{"formula": "α-molybdenum trioxide", "case": "compare: structure", "xc": "PBEsol against the same structure", "PBEsol energy above the lower-energy polymorph reported for this attempt [meV atom⁻¹]": 37}